Calculated properties

GFN1-xTB (tight binding) run on Nb1 W6 in #69, under uniaxial strain of -1% in the [001] direction finished: ΔE vs. the undeformed cell = 1.875 meV atom⁻¹, applied uniaxial stress (σ > 0 for tension) = -3.734 GPa
rev-vdW-DF2 run on ordered InSe0.5S0.5 in #187, +1% equibiaxial strain in (0001) finished: theoretical bandgap = 0.2 eV
RPBE run on wurtzite aluminum antimonide finished: theoretical lowest direct band-gap energy E_dir = 0.972 eV [experiment: AlSb (F-43m): smallest direct gap 2.2 eV (Gamma-point gap)]
PBEsol run on As1 B1 In1 Sb1 in #25 finished: density of states within about 0.2 eV of the Fermi energy = 0.418 states/eV per atom, mean magnitude of the group velocity on the Fermi surface = 6.546 10⁵ m/s
PBEsol run on L12 AuPd3 in #221 finished: formation enthalpy = -0.1 eV/atom
PBE run on ordered Hf0.5Zr0.5O2 in #115, +1% equibiaxial strain in (110) finished: ΔE vs. the undeformed cell = 2.415 meV atom⁻¹, average in-plane normal stress (+ tensile, − compressive) = 3.563 GPa
PBE run on Cs2 Cu1 F6 in #225, -3% strain along the [111] axis, no transverse cell relaxation finished: theoretical bandgap = 0.0 eV
PBE run on ordered AlAs0.5Sb0.5 in #160 (remark: without LO-TO splitting) finished: maximum zone-center phonon frequency (no LO-TO splitting) = 347 cm⁻¹
PBEsol0 run on Pb2ZrTiO6 in Pmm2, -4.5% uniaxial strain along [010] finished: theoretical lowest direct band-gap energy E_dir = 4.248 eV
PBE run on SnGeO4 in Pmn21, -2% biaxial strain in the (010) plane finished: a = 3.032 Å, b-axis length = 9.563 Å, lattice parameter c = 4.542 Å, crystallographic density D_x = 6.440 g/cm^3, average distance from each atom to its closest neighbor = 1.958 Å, shortest O nearest-neighbour distance = 1.916 Å
r²SCAN run on Ge1 O8 Ti3 in #149 (remark: doubtful: the cells may differ in a second way, such as a distortion that only some of them made, so their differences needn't come from the stated change) finished: mean atomic volume = 23 Å3/atom
SevenNet-l3i5 (machine-learned potential) run on ordered Hf0.5Ti0.5O2 in #88 finished: mean atomic volume = 11 Å3/atom
PET-OMAD-S (machine-learned potential) run on indium phosphide (InP) in #194 finished: Voigt–Reuss–Hill shear modulus = 22.77 GPa, modulus of elasticity (Hill average) = 62.14 GPa, energy difference ΔE with respect to the zincblende phase = 245.3 meV atom⁻¹ [experiment: InP (F-43m): shear modulus 33 GPa, Young's modulus 89 GPa]
LDA run on lacunar spinel Mo4AlS8 in #216, +1.5% equibiaxial strain in (001) finished: largest single-site spin moment (m_max) = 0.000 Bohr magnetons
PW91 run on Cs4IrPtF12 in P-3m1 finished: theoretical bandgap = 0.0 eV
r2SCAN+D3(BJ) run on B1 lanthanum monosulfide finished: density of states within about 0.2 eV of the Fermi energy = 0.534 states/eV per atom, mean magnitude of the group velocity on the Fermi surface = 7.472 10⁵ m/s
PBEsol run on CoNiC4 in R-3m finished: a = 3.318 Å, lattice parameter c = 14.68 Å, crystallographic density D_x = 5.899 g/cm^3, average distance from each atom to its closest neighbor = 1.964 Å
rSCAN run on ReO3-type tungsten(VI) oxide, -3% equibiaxial strain in (110) finished: wavenumber of the lowest-lying optical phonon at the Brillouin zone centre (negative if imaginary) = -309.3 cm⁻¹
PBE run on Mo1 S1 Se1, sheet (remark: doubtful) finished: electron affinity = 4.4 eV
PBE run on ordered Sn0.75Si0.25C in #215, +1.2% equibiaxial strain in (001) finished: wavenumber of the lowest-lying optical phonon at the Brillouin zone centre (negative if imaginary) = 137.4 cm⁻¹, one-third of the trace of the high-frequency dielectric tensor = 9.664, long-wavelength index of refraction (isotropic average) = 3.109
vdW-DF-cx run on C1 Si1 Zr2 in #59, P = 3 GPa finished: density of states within about 0.2 eV of the Fermi energy = 0.262 states/eV per atom
LDA+SOC run on Be3 In1 in #187 finished: density of states within about 0.2 eV of the Fermi energy = 0.302 states/eV per atom
PBE run on ordered NaBr0.75Cl0.25 in #221 finished: orientationally averaged effective hole mass (harmonic average) = 1.108 m_e
PBE run on Au7 Na1 O4 in #12 finished: average nearest-neighbor distance at the 2-coordinate Na site = 2.252 Å